Within LC-ωPBE-D3(BJ)/SMD//B3LYP-D4, the breaking of the Si–C bond in Si(OH)₃-CH₂SiH₃ (model cluster for SiC or SiCO) by aqueous HF (3 further explicit waters, etchant at 1 mol/L, a second alternative to the lowest path found, direct path with no adduct) (remark: this method missed its lab check) is found to have a Gibbs energy of activation at 25 °C taken as the largest increase from the reactants or any preceding minimum of 172.2 kJ/mol. Within r2SCAN+rVV10, the band of the O-H stretch of OH bonded to two Hf (one mode per cell) at the reacting site before the step O-H* + HfCl4 → O-HfCl3* + HCl on a-HfO₂ (6.7 OH/nm²) (1.2 nm² surface cell) (remark: not checked against measurements; one small patch, and a learned potential made the glass) is found to have an integrated IR absorption intensity per cell, polarised along the surface normal of 45 km/mol. Within optB88-vdW//rev-vdW-DF2, the reaction Ir(MeCp)(cod)* → Ir(cyclo[CCH2CH2CHCHCH2CH2CH])(MeCp)* + H* on Ir(111) precovered with 3.7 N per nm² (1.61 nm² cell, cod: 1,5-cyclooctadiene) (remark: the same calculation in rev-vdW-DF2 missed its lab check on clean surfaces' barriers) is found to have an intrinsic activation energy of the surface step, from the adsorbed reactant of 0.72 eV. Within PBEsol ΔSCF on r2SCAN geometries, a silicon–beryllium defect pair (Si_Ga–Be_Ga) in β-gallium sesquioxide (charge 0, on the Ga site with 4 O at 1.84 to 1.87 Å, atom: O with 1 Si at 1.64 Å, 1 Be at 1.78 Å and 1 Ga at 2.02 Å, 1.6 Å from the defect) (remark: such values missed their lab check) is found to have an O 1s core-level shift relative to the same site in the perfect crystal of 0.26 eV and an O 1s core-level binding energy shift relative to the average over O sites in the perfect crystal of 0.37 eV. Within r2SCAN, CuPd (Pm3̄m) ([100] tensile deformation with full transverse and shear relaxation) is found to have a tensile stress (true) at 1% extension of 0.54 GPa and a tensile stress (true) at 2.5% extension of 1.14 GPa. Within ωB97M-V//ωB97X-D3(BJ), the reactant complex of the gas-phase abstraction Pt(CH3)3Cp + O → Pt(CH2)(CH3)2Cp + OH (2S+1 = 3) (remark: not checked against measurements) is found to have a ΔH_298 with respect to the isolated reactants of -12.0 kJ/mol. Within HSE06, an oxygen–nitrogen defect pair (O_P–N_P) in zinc-blende indium monophosphide (charge 0, spin 1/2, about Cs symmetry, nucleus: In with 4 P at 2.56 Å, 4.25 Å from the atom with the most spin, mean of 2 alike) (remark: the isotropic part lacks core polarization) is found to have an A(¹¹⁵In) principal value (smallest in magnitude) of 100 MHz, a principal ¹¹⁵In hyperfine coupling constant of intermediate magnitude of 102 MHz and a largest-magnitude principal component of the indium-115 hyperfine interaction of 118 MHz. the aqueous cleavage of the Si-Si bond of SiF3-SiH2SiH3 (a cluster model of silicon) by HF (3 further explicit waters, etchant at 1 mol/L, associative path) was studied in LC-ωPBE-D3(BJ)/SMD//B3LYP-D4 (remark: this method missed its lab check; B3LYP-D4 and ωB97M-V disagree, so the saddle may be misplaced), where its Gibbs energy of activation at 25 °C taken as the largest increase from the reactants or any preceding minimum equals 111.9 kJ/mol and its log10 of the pseudo-first-order Eyring rate constant per bond in s⁻¹ at 25 °C and 1 mol/L etchant equals -6.8. a tetragonal-phase (P4mm) BaTiO₃ (001) capacitor with a SrO-ended SrRuO₃(001) lower electrode and an Al(001) upper electrode, shorted (17 cation planes, TiO₂-terminated, cubic perovskite SrRuO₃ and fcc Al electrodes strained to the film, abrupt single-domain model, P down, away from the top interface) was studied in RPBE on r2SCAN+rVV10 geometries (remark: not checked against measurements; an electrode reconstructed; sensitive to spin; carriers spilled into the film in r2SCAN+rVV10, so barriers and fields reflect a pinned band edge, not the interface), where its normal component of the electric field within the film (negative if directed against the polarisation) equals 1.1 MV/cm. Within r2SCAN, a Zn atom (with a share of the trapped electrons; neighbours O at 2.00, 2.05 and 2.08 Å; nearest metal Ga at 2.42 Å; 2.46 Å from the defect) at interstitial H (charge -1; as a hydroxyl; nearest metals Zn at 2.5 Å, In at 2.6 Å, In at 2.7 Å, In at 2.7 Å and In at 2.7 Å) in InGaZnO₄ quenched into the amorphous state at 3 K ps⁻¹ (remark: a learned potential made the glass; metals trap two of the electrons, and in HSE06 such forms are almost never as stable as charge +1; includes a lasting rearrangement of the glass) is found to have a number of s electrons gained within the atom's sphere on introducing the defect of 0.09. the parallel AbC AbbA stacking of a GaSe-prototype AlSe layer on a ZrS₂ layer (stacking notation starts at the bottom, capitals mark anions, common in-plane lattice imposed on the layers) was studied in optB86b-vdW (remark: not checked against measurements), where its change in electrostatic potential from the bottom vacuum to the top vacuum equals 119.2 mV, its interlayer shear frequency ω_S in the rigid-layer model equals 18.5 1/cm and its interlayer breathing mode of rigid layers equals 35.6 1/cm. Within r2SCAN, Si diffusion along the Σ7 (321)[-111] symmetric tilt grain boundary in bcc Mo (remark: this method missed its lab check) is found to have a substitutional silicon energy relative to the most stable silicon state there of 0.00 eV, a ΔE(Si_Mo–V_Mo) vs. the lowest-energy Si configuration there of 1.28 eV and a relative energy of the Si interstitial or interstitialcy, referenced to the most stable Si state there of 0.86 eV. Br trapped at a vacancy of Si in RhSi (Pnma) (Br next to 6 Rh and 4 Si) was studied in r2SCAN, where its shortest bromine-rhodium distance equals 2.51 Å, its shortest bromine-silicon distance equals 2.86 Å and its off-centre distance of bromine from the closest ideal silicon site (vacated) equals 0.12 Å. The ligand transfer F* + SiCl4 → Cl* + SiFCl3, which hands Cl to a top Zr atom (originally bonded to 6 F; already with 2 Cl in place of as many F) on β-ZrF₄ (100) surface (1.54 nm² supercell) was studied in HSE06-D3(BJ)//r2SCAN+rVV10 (remark: r2SCAN+rVV10 missed its lab check on barriers), where its intrinsic barrier from the adsorbed state equals 1.68 eV, its apparent activation barrier relative to the separated reactants equals 1.06 eV and its reverse activation energy from the adsorbed products equals 0.84 eV. One impact of a neutral 25 eV Ar atom on α-quartz SiO2(0001) with 9.7 geminal silanols per nm², after adding 2.8 HCl per nm² (incident along the normal, on a line that passes 1.88 Å from Cl 2.1 Å above the top and 0.48 Å from H 0.6 Å above the top, slab at 0 K) was studied in RPBE on r2SCAN geometries (remark: not checked against measurements; one trajectory, not a mean; too near zero to tell its sign), where its residual energy change ΔE (relaxed slab and departed species at rest minus unperturbed slab and free projectile) equals -0.01 eV. Within r2SCAN+rVV10, the etch step F2(g) → 2 F (each on 1 Si) (F2 breaking its F-F bond) on bare Si(111), with adatoms and rest atoms (2×2) (1.54 nm² cell) (remark: not checked against measurements) is found to have a product energy with respect to the separated reactants of -9.60 eV. Beryllium diffusing by the vacancy mechanism in Ti₂AlC (P6₃/mmc) (on the Al sublattice, in a pair with one Al vacancy) was studied in RPBE on r2SCAN geometries (remark: the same calculation in r2SCAN missed its lab check), where its diffusion activation energy at constant vacancy concentration equals 0.78 eV. A tungsten–aluminum defect pair (W_Hf–Al_Hf) in hafnium zirconate (Pc) (polar orthorhombic phase, Hf and Zr in alternate (001) planes, charge -2, spin 3/2, about C1 symmetry, nucleus: W with 6 O at 2.07 to 2.17 Å, part of the defect and with the most spin) was studied in DD-PBE0 on HSE06 geometries (remark: transition-metal guests' couplings missed their lab check; the orbital term is left out, and may be large; the isotropic part lacks core polarization), where its axial hyperfine parameter b for ¹⁸³W (with A∥ = a + 2b) equals 2.78 MHz. A nitrogen–magnesium defect pair (N_C–Mg_Si) in 4H-carborundum (4H polytype, charge 0, spin 1/2, on the hexagonal site of C and the quasi-cubic site of Si, about C1 symmetry, nucleus: Si with 4 C at 1.85 to 1.88 Å, 1.85 Å from the atom with the most spin, mean of 2 alike) was studied in HSE06, where its Voronoi spin population of the atom equals 0.005 electrons, its PAW-sphere s spin population of the atom equals -0.003 electrons, its net p-electron spin within the atom's projector augmented-wave sphere equals -0.006 electrons and its d-projected spin magnetization within the atom's PAW sphere equals 0.011 electrons. Within r2SCAN-D4/SMD//B3LYP-D4, NH₃-assisted hydrolysis of the Ge–Ge bond in the germanium cluster model GeH₂(OH)-GeH₃ in aqueous solution (3 added explicit waters, c(etchant) = 1 mol/L, along the associative path) (remark: this method missed its lab check; ωB97M-V's barriers for Ge and SiGe are far above those from measured etch rates) is found to have a Gibbs energy of activation at 25 °C taken as the largest increase from the reactants or any preceding minimum of 98.5 kJ/mol and a log10 of the pseudo-first-order Eyring rate constant per bond in s⁻¹ at 25 °C and 1 mol/L etchant of -4.5. Within r2SCAN+rVV10, Mg_3 on ML 1T-HfS₂ (lowest in energy among the flat-lying isomers) is found to have a minimum intra-cluster Mg-Mg bond length of 3.21 Å, a d_min to surface S of 2.48 Å, a sum of the Hirshfeld spin moments of the cluster atoms of 0.0 Bohr magnetons and an E_adh, frozen free-cluster reference (positive = bound) of 3.49 eV. Within r2SCAN, heavily doped InP (F-43m) with 3.12% substitution of In by Mn ([Mn] = 6.1×10²⁰ cm⁻³) (dopants: neutral and periodic, lattice: undoped r2SCAN+rVV10, site symmetry: -43m) (remark: not checked against measurements) is found to have a change in the hole Fermi energy due to spin-orbit coupling (measured down from the valence band edge, rigid-band undoped host, same hole count) of 0.028 eV. Fe migration by the vacancy mechanism in VN (P-6m2) (on N's site, paired with a vacancy of N, rich limits set by the pure elements or spontaneous vacancies, ignoring other compounds) was studied in optB86b-vdW on r2SCAN geometries (remark: the same calculation in r2SCAN missed its lab check; an upper bound; diffusion in real samples may be far faster), where its activation energy of diffusion with equilibrium vacancies, V-rich equals 3.02 eV and its activation energy of diffusion with equilibrium vacancies, N-rich equals 5.76 eV. Within r2SCAN on HSE06 geometries, an yttrium–hafnium defect pair (Y_Al–Hf_Al) in wurtzite aluminium nitride (charge 0, spin 1/2, about C1 symmetry, nucleus: N with 3 Al at 1.87 to 1.89 Å and 1 Hf at 2.10 Å, 2.1 Å from the atom with the most spin) (remark: in a test radical the isotropic part was over 25% off the all-electron value) is found to have an isotropic hyperfine parameter A_iso of ¹⁴N of 13.2 MHz and a ¹⁴N anisotropic hyperfine constant b (A∥ = a + 2b) of 1.74 MHz.